According to DFT-r2SCAN, an O atom (bonded to 1 In, 1 Ga and 2 Zn; 2.98 Å from the defect) at an O vacancy with one H 2.5 Å away (charge -1; as H on metal; the missing O was bonded to 1 Ga and 2 Zn; the metals nearest to the vacant site are Zn at 1.3 Å, Ga at 1.7 Å, Ga at 2.8 Å, Zn at 2.9 Å and Zn at 3.4 Å) in amorphous multicomponent oxide with In, Ga and Zn cations in a mole ratio of 1:3:6 (remark: not checked against measurements; a learned potential made the glass; metals trap two of the electrons, and in HSE06 such forms are almost never as stable as charge +1; without the cell's charged background, about 0.2 eV higher per unit of positive charge; with the core hole its sign may differ) has an initial-state contribution to the O 1s binding energy shift from the average over O atoms in the defect-free film of 0.14 eV and an O 1s binding energy shift without final-state effects, relative to the same atom in the absence of the defect of 0.03 eV. According to DFT-r2SCAN, an O atom (bonded to 2 Ga and 1 Zn; 2.79 Å from the defect) at an O vacancy holding one H (charge +1; as H on metal; the missing O was bonded to 3 Ga; nearest metals Ga at 1.6 Å, Ga at 1.9 Å, Ga at 3.0 Å, Ga at 3.2 Å and Ga at 3.6 Å) in amorphous gallium zinc oxide with an atomic Ga:Zn ratio of 5:1 (remark: not checked against measurements; a learned potential made the glass; includes a lasting rearrangement of the glass; without the cell's charged background, about 0.2 eV higher per unit of positive charge; with the core hole its sign may differ) has an initial-state contribution to the O 1s binding energy shift from the average over O atoms in the defect-free film of -0.07 eV and an O 1s binding energy shift without final-state effects, relative to the same atom in the absence of the defect of 0.33 eV. According to DFT-r2SCAN, an O atom (bonded to 3 Ga and 1 Zn; 3.77 Å from the defect) at an O vacancy holding two H (charge +2; as one H on metal and a hydroxyl; the missing O was bonded to 2 Ga and 1 Zn; nearest metals Ga at 1.8 Å, Ga at 1.9 Å, Zn at 2.6 Å, Ga at 2.9 Å and Ga at 3.7 Å) in amorphous multicomponent oxide with In, Ga and Zn cations in a mole ratio of 1:4:1 (remark: not checked against measurements; a learned potential made the glass; without the cell's charged background, about 0.2 eV higher per unit of positive charge; with the core hole its sign may differ) has an initial-state contribution to the O 1s binding energy shift from the average over O atoms in the defect-free film of 0.25 eV and an O 1s binding energy shift without final-state effects, relative to the same atom in the absence of the defect of 0.12 eV. At the DFT-r2SCAN level, an O atom (bonded to 2 Ga and 2 Zn; 3.68 Å from the defect) at interstitial H (charge +1; as a hydroxyl; nearest metals Ga at 2.4 Å, Zn at 2.4 Å, Ga at 3.0 Å, Zn at 3.1 Å and Zn at 3.5 Å) in amorphous gallium zinc oxide with an atomic Ga:Zn ratio of 1:1 (remark: not checked against measurements; a learned potential made the glass; without the cell's charged background, about 0.2 eV higher per unit of positive charge; with the core hole its sign may differ) shows an initial-state contribution to the O 1s binding energy shift from the average over O atoms in the defect-free film of 0.12 eV and an O 1s binding energy shift without final-state effects, relative to the same atom in the absence of the defect of 0.23 eV.